DFT results

Compound	System	Functional	Remark	Reaction energy for chemisorption from the gas, with reaction at the surface (negative = exothermic) [eV]
HCOOH adsorbed on amorphous SiO2 (OSiMe3: 2.1 nm⁻², OH: 2.1 nm⁻²)	coverage 0.69 per nm², reacted: C2H5O2 (with CH3 from the surface, on Si)	RPBE-D3//r2SCAN+rVV10	not checked against measurements; one small patch, and a learned potential made the glass; the surface is metastable, as it has a lower form; other products may be lower	-0.95
B2H6 on an otherwise clean Ta(110) surface	coverage 0.81 per nm², reacted: split into 2 × BH2 (on Ta) and 2 × H (on Ta), 4 B-H bonds opened	rev-vdW-DF2	the same calculation in r2SCAN+rVV10 missed its lab check	-4.52